## Hf₂CoNiSi₂Ge₂ (P1), 50% unlike-species pairs, P1 ordering
AM05 results
remark: doubtful: it includes the strain energy of another functional's geometry
energy relative to the Pm order with 75% unlike pairs: -4.381 meV/atom